DFT results

## gaseous BeMe, name: methylberyllium
ωB97X-D3(BJ) results
Hirshfeld charge of the beryllium atom: 0.21 e
Hirshfeld fragment charge of the CH3 ligand: -0.21 e
spin population (Hirshfeld) of the beryllium atom: 0.91
CH3 spin population (Hirshfeld): 0.10